Compound; Theory; Remark; Result
tetragonal tungsten disilicide (001)/tetragonal digallium pentatelluride (101) contact, fit 3; r2SCAN+rVV10 with HSE06 band edges; this method failed a lab check: a barrier's change between two metals on one substrate; "n-type Schottky barrier 0.619 eV; p-type Schottky barrier 0.876 eV"
tetragonal iridium oxide (110)/tetragonal tin(IV) fluoride (001) contact; r2SCAN+rVV10 with HSE06 band edges; this method failed a lab check: a barrier's change between two metals on one substrate; "n-type Schottky barrier 0.246 eV; p-type Schottky barrier 5.30 eV"
InxAl1−xN (x = 0.25)/AlxGa1−xN (x = 0.25), pseudomorphic on GaN(0001); HSE06 + SOC; -; "conduction band offset of the second layer with respect to the first layer 0.182 eV; theoretical energy gap of the first layer 3.57 eV; theoretical energy gap of the second layer 3.68 eV"
cubic silver (111)/trigonal hafnium diselenide (0001) contact; r2SCAN+rVV10 with HSE06 band edges; this method failed a lab check: a barrier's change between two metals on one substrate; "n-type Schottky barrier 0.162 eV; p-type Schottky barrier 0.837 eV"